crystal, space group, system, theory, remark, result
A15 Cr3Pt, Pm-3n, "Sn substituting for Pt, 1 in 8", DFT-PBEsol, -, substitution energy E_sub 0.93 eV
LaAuS2, Pbcm, "As at the S position (AsS) (5-fold site), 1 of 16 replaced", TM, -, total magnetization of the cell 0.910 μB; maximum atom-resolved spin moment 0.161 μB
In2Al3PAs4, I-4m2, "neutral antisite In on the Al sublattice (InAl) (next to 4 As), 30-atom supercell", DFT-r2SCAN, -, calculated widest DOS gap near the Fermi level EF 1.383 eV; calculated HOMO-LUMO gap 1.383 eV
LuHOSe(010) slab, P21/m, film thickness 5.8 Å, DFT-HSE06, -, surface formation energy 0.69 J/m2
ordered Hf0.5Ti0.5Ni(010) slab, P21/m, film thickness 9.9 Å, DFT-PBEsol, -, DOS within ~0.2 eV of EF 0.902 states/eV per atom
CsRb2LaF6, C2/m, -, DFT-PBEsol, -, minimum optical phonon frequency ω_min at the Γ point (imaginary modes negative) -27.66 cm⁻¹
Hf6ZrN7, C2/m, "neutral Zr-on-Hf antisite (site 3 of 3), 42-atom cell", DFT-PBEsol, doubtful: it relaxed to a cell whose proportions differ from the given one's by over 8%, DOS within ~0.4 eV of EF 0.307 states/eV per atom
MgTi5Ni6, C2/m, -, DFT-r2SCAN, -, lattice constant a 7.396 Å; b-axis lattice constant 12.68 Å; c 4.225 Å
RbMoTeO6(11-20) slab, P312, film thickness 5.3 Å, DFT (LDA), doubtful: it includes the strain energy of another functional's geometry, surface formation energy 0.56 J/m2
MnFe2Ni3, P4/nmm, -, DFT-HSE06, -, net magnetic moment μ 1.91 μB/atom
ScGe2, C2/c, "Zr substituting for Sc, 1 in 10", SevenNet-0 (machine-learned potential), -, substitution energy E_sub -0.06 eV
ordered Ga0.4Al0.6As(010) slab, Cm, film thickness 6.0 Å, DFT-PBEsol, -, calculated VBM–CBM gap 0.20 eV
Nb3MoRu2, P4/mmm, -, PET-OMat-S (machine-learned potential), without LO-TO splitting, highest optical phonon frequency at Γ 238 cm⁻¹
Cu2HgSiS2Te2, Fmm2, -, DFT-r2SCAN, -, ΔHf -0.28 eV per atom
Y5Au4Al, P4/mmm, -, DFT (LDA), -, DOS within ~0.2 eV of EF 0.582 states/eV per atom
BaIr2PdGa4(11-20) slab, R-3m, film thickness 10.6 Å, DFT-PBEsol, doubtful, DOS within ~0.2 eV of EF 0.507 states/eV per atom
Zr3NiLi2Al3, P-62m, -, PBEsol+DMFT, -, maximum dynamically screened moment of a d shell in the paramagnetic state 0.038 μB; instantaneous d-shell moment (maximum over sites) 0.998 μB; mass enhancement factor 1.011
SnGa4O7, Pmn21, "Ge substituting for Sn, 1 in 4", DFT-r2SCAN, -, lattice constant a 12.90 Å; b-axis lattice constant 5.326 Å; c 5.070 Å; average bond length at the dopant site (3 nearest neighbors) 1.982 Å; change in cell volume per atom -0.303 %
MnP-type WP, -, -, r2SCAN+rVV10, -, DOS within ~0.4 eV of EF 0.417 states/eV per atom
AgGe2As3, Cc, -, SevenNet-0 (machine-learned potential), -, θD^el 141.1 K
LaFeAl4, Pmma, "Pb substituting for Al (next to 6 Al, 2 Fe and 4 La), 1 in 16", PET-OMAD-S (machine-learned potential), -, substitution energy E_sub 0.44 eV
SrCa2Au, P4mm, "neutral antisite Sr on the Ca sublattice (SrCa) (next to 4 Au, 8 Ca and 1 Sr), 32-atom cell, chemical potentials of the pure elements", DFT-r2SCAN, doubtful: it includes the strain energy of another functional's geometry, ΔEf 0.20 eV
CsKAs2F8, C2, -, PBEsol+D3(BJ), -, mh* (harmonic average over directions) 5.672 mₑ; mixing energy relative to CsAsF4 and KAsF4 in the C2 structure -0.670 meV atom⁻¹
NdNiSb2(100) slab, P4/nmm, film thickness 4.3 Å, PBEsol+SOC, -, vacuum work function 3.93 eV